Calculated properties

* Sr2RhAg (P4/mmm): MS2 atomic volume 26.2 Å3/atom